Calculated properties

r²SCAN+rVV10 gives a freestanding Hf0.5Zr0.5O2 membrane with (101) faces and 6 cation layers, derived from the tetragonal P42/nmc polymorph (indexed on a 3.6 × 3.6 × 5.2 Å cell, Hf and Zr in alternate planes, bare, doped with 1 Mg for Hf and 1 O vacancy per 45 Å² cell, dopants in the outermost cation layer) (remark: not checked against measurements; the doped film is only metastable; the k-mesh can miss a band edge) a vacuum level on the side nearer the dopants minus the valence band edge energy of 6.50 eV, an IP (far surface) of 6.72 eV, an electron affinity of the surface near the dopants of 2.55 eV, a surface electron affinity on the side of the slab furthest from the dopant atoms of 2.77 eV and a calculated energy gap (counting any surface states) of 4.0 eV.
HSE06 on r²SCAN+rVV10 geometries predicts that a freestanding HfO2 membrane with (112) faces and 8 cation layers, derived from the tetragonal P42/nmc polymorph (indexed on a 3.6 × 3.6 × 5.2 Å cell, with 1 × (O added as a peroxide) on each face per 36 Å² cell) (remark: this method missed its lab check; the k-mesh can miss a band edge) has an ionization energy (IE) from the bulk VBM to the mean vacuum level of the two faces of 8.32 eV.
one-shot HSE06 on r²SCAN+rVV10 orbitals and geometries predicts that a freestanding Hf0.5Zr0.5O2 membrane with (112) faces and 8 cation layers, derived from the tetragonal P42/nmc polymorph (indexed on a 3.6 × 3.6 × 5.2 Å cell, Hf and Zr in alternate planes, with 3 HCl taken up on each face per 37 Å² cell) (remark: this method missed its lab check; it may have no barrier to the lower form; sensitive to the arrangement of H; only metastable; the k-mesh can miss a band edge) has a bulk-based ionization potential (IP) of the surface with higher E_vac of 9.73 eV and an IE from the bulk valence band edge (lower-E_vac face) of 9.58 eV.
one-shot HSE06 on r²SCAN+rVV10 orbitals and geometries gives a vacuum-separated ZrO2 (001) slab containing 3 cation planes and constructed from the non-centrosymmetric orthorhombic structure (space group Pca2_1) (polar axis c, bare) (remark: not checked against measurements; it may have no barrier to the lower form; only metastable; the k-mesh can miss a band edge) an IE (positive polar face) of 5.77 eV, an ionization potential (IP) of the negative polar face of 8.02 eV, a χ (P⁺ surface) of 2.00 eV, an electron affinity of the negative polar surface of 4.25 eV and a calculated energy gap (counting any surface states) of 3.8 eV.